the reaction Si2H6* + Br* → SiH3SiH2* + HBr* on Si-terminated TaSi2(10-12) by harmonic transition-state theory on r2SCAN+rVV10//rev-vdW-DF2 (remark: the same calculation in rev-vdW-DF2 missed its lab check on barriers; an adsorbate has partly split) → log₁₀(k1/s⁻¹), forward step, per site with θ = 1 for each adsorbed reactant, T = 200 °C -3.0, log₁₀(k1/s⁻¹), forward step, per site with θ = 1 for each adsorbed reactant, T = 300 °C 0.0, log₁₀(k1/s⁻¹), forward step, per site with θ = 1 for each adsorbed reactant, T = 400 °C 2.0
a-SiO₂ (4.1 OH/nm²), band of the O-H stretch of hydrogen-bonded OH bonded to Si (the higher in wavenumber of 2 such; one mode per cell) at the reacting site before the step O-H* + Hf(NEtMe)4 → O-Hf(NEtMe)3* + HNEtMe, 1.5 nm² cell by r2SCAN+rVV10 (remark: such values missed their lab check in r2SCAN+rVV10; one small patch, and a learned potential made the glass) → harmonic frequency ω 3604 cm⁻¹, harmonic freq. (deuterated, H → D) 2624 cm⁻¹
splitting of chemisorbed SiHCl₃ into adsorbed SiCl₃ and a hydrogen adatom on Si-terminated NiSi₂(111) by r2SCAN+rVV10//rev-vdW-DF2 (remark: not checked against measurements) → surface reaction energy ΔE, each adsorbate in its own cell -0.97 eV
reaction Mo((CH3)3CN)2(N(CH3)2)2* → Mo(CH3C(CH2)(CH3)N)((CH3)3CN)(N(CH3)2)2* + H* on Mo(110) precovered with 1.1 (CH3)3CN per nm², 1.75 nm² cell by r2SCAN+rVV10//rev-vdW-DF2 (remark: the same calculation in rev-vdW-DF2 missed its lab check on clean surfaces' barriers; an adsorbed state may be short-lived) → ETS − EIS, with the adsorbed reactant as initial state 0.86 eV